First-principles data

| Formula | Symmetry | Method | Plasma frequency [eV] | Rms Fermi velocity [×10⁵ m/s] | Resistivity times mean free path [×10⁻¹⁶ Ω m²] | Lowest plasma frequency [eV] | Highest plasma frequency [eV] | Resistivity times mean free path along best axis [×10⁻¹⁶ Ω m²] |
|---|---|---|---|---|---|---|---|---|
| Bi2AgPd8 | Immm | r²SCAN | 4.40 | 5.82 | 15.5 | 4.06 | 4.99 | 12.4 |
| Pt3Mg2La3 | P63/mcm | r²SCAN | 2.48 | 2.83 | 25.6 | 2.45 | 2.54 | 25.0 |
| AuCuCa2 | P21/m | r²SCAN | 4.49 | 5.82 | 15.5 | 3.70 | 5.54 | 11.0 |
| BaAg3In2 | Cmcm | r²SCAN | 3.46 | 4.80 | 22.9 | 2.88 | 4.14 | 18.5 |